Simulation summary

We ran r2SCAN on Tl2SiS3 (space group No. 2) and found that its magnetic moment is 0.00 μB per atom.
We ran r2SCAN on HfRa2O4 (space group No. 139) and found that its me* is 0.56 m0.
When ZrCs2SeCl4 (space group No. 123) is calculated with HSE06, the theoretical band gap Eg is 2.97 eV.
We ran r2SCAN on SrHgPb (space group P63mc) and found that its mean atomic volume is 30.5 Å³/atom.
When lacroixite (NaAlPO4F) is calculated with r2SCAN, the E_f is -2.94 eV/atom.
We ran DD-r²SCANH with spin-orbit coupling on KWO2N (space group P4mm) and found that its theoretical band gap Eg is 3.43 eV.
We ran r²SCAN+rVV10 on MoLi2O4 (space group No. 31) and found that its formation energy with respect to competing phases is 43 meV atom⁻¹.
We ran Boltzmann equation in PET-MAD, on a structure that the potential relaxed and DFT didn't on geikielite (TiMgO3) (temperature: 300, grain: 20) and found that its off-diagonal share of the lattice thermal conductivity at 300 K in an MLIP-based BTE calculation is 5 %, its proportion of heat-carrying phonon scattering due to 4-phonon interactions at 300 K (Peierls-Boltzmann equation, machine-learning force field) is 5 %, its mean free path above which phonons carry half of the heat at 300 K (Boltzmann transport, machine-learned potential) is 38.5 nm and its mean phonon thermal conductivity κph at 300 K and 20 nm grain size from the Boltzmann transport equation with a machine-learned interatomic potential is 5.29 W/(m·K).
We ran r2SCAN on ZnPt2Li2Ge2 (space group No. 25) and found that its width of the photon-energy interval showing hyperbolic behaviour is 0.00 eV, its C* is 37, its lightness L* is 87, its CIE a* is -2, its b* component in CIE L*a*b* color space is 37 and its lowest of the three principal plasma energies is 6.31 eV.
When Ga3AsSe2 (space group No. 156) is calculated with r²SCAN+D4, the E_f is -0.57 eV/atom.
When SiSe2 (space group No. 122) (gap: HSE06, wavelength: 589, thickness: 500) is calculated with r²SCAN+rVV10 with independent particles and HSE06's gap, the independent-particle electronic dielectric constant is 6.24.
We ran BEEF-vdW against the same mixture on SnAl2Cu7 (space group No. 38) (compare: mixture) and found that its BEEF-vdW energy relative to the mixture of competing phases is 36 meV atom⁻¹.
When MgCa2F6 (space group No. 149) is calculated with r2SCAN, the E_f is -4.02 eV/atom.
We ran a learned potential, harmonic, on a structure that the potential relaxed and DFT didn't on Ca4Ge3Si2O14 (space group P321) and found that its lowest Γ-point optical phonon frequency from a machine-learned potential (negative if imaginary) is 51 cm-1, its ω_max(Γ) (MLIP, no LO-TO splitting) is 1029 cm-1, its lowest cell-doubling zone-boundary phonon frequency (MLIP, imaginary modes shown as negative) is 30 cm-1, its largest imaginary phonon frequency from a machine-learning potential (given as negative, 0 if none) is 0 cm-1, its upper limit of the phonon spectrum predicted by an ML potential is 1087 cm-1 and its average vibrational frequency calculated with a machine-learned force field is 424 cm-1.
When Al12Sr8O21Te2 (space group No. 8) is calculated with r2SCAN, the theoretical Kane energy EP of the lowest direct interband transition is 0.49 eV.
When BiCdBaP (space group No. 129) is calculated with r²SCAN+rVV10, from the optical spectrum, the free-carrier plasma energy is 4.65 eV.
We ran PBEsol, with the gap widened to HSE06's on MgCd2P2 (space group P-3m1) (carriers: electrons) and found that its ε∞ (scissor-corrected to the HSE06 gap) is 13.3 and its static dielectric constant with the band gap corrected to the HSE06 value is 38.0.
We ran rev-vdW-DF2 on HgO (space group No. 63) and found that its mass density is 10.08 g/cm³ and its formation energy with respect to competing phases is 43 meV atom⁻¹. Experiment gives HgO (red, orthorhombic, Pnma) a density of 11.1 g/cm³ (298 K).
When Th4GeAs3 (space group No. 221) is calculated with PBEsol, the E_f is -1.24 eV/atom.
When LaTe2O5Cl (space group P-1) is calculated with r²SCAN+rVV10, the mean atomic volume is 17.7 Å³/atom.
When SnF2 (space group No. 15) is calculated with r2SCAN, the mass density is 4.90 g/cm³, the formation energy with respect to competing phases is -22 meV atom⁻¹ and the atomisation energy per atom is 4.05 eV/atom. Measurements on SnF2 (monoclinic, C2/c) find a density of 4.85 g/cm³.
When RbInClF (space group Cc) is calculated with r2SCAN, the theoretical minimum direct band gap is 3.42 eV.
When KIO2F2 (space group No. 113) is calculated with HSE06, the theoretical band gap Eg is 5.79 eV.
When CdTi2C MAX phase is calculated with PBEsol, the E_f is -0.60 eV/atom.